Q: What does DFT-HSE06 give for P on O's site in monoclinic HfO2 (P21/c) (on the O site with 3 Hf neighbours at a mean 2.08 Å, net spin 0 μB at charge +7 and 1 μB at charge +6) (remark: it has rearranged away from the named sites; one charge is never the lowest (negative U); an unsure charge correction; such energies were too low in their lab check)?
A: The vertical emission energy if radiative (electron capture at charge +7) is 1.31 eV and the vertical photoionization energy (electron release from charge +6) is 5.22 eV.